Computed values

[B3LYP-D4/C-PCM with no outer waters] aqueous [Ru(NH3)4(H2O)2]²⁺, octahedral, singlet: shortest bond length from Ru to ammonia = 2.108 Å, longest bond length from Ru to ammonia = 2.146 Å, Ru–OH2 bond length = 2.204 Å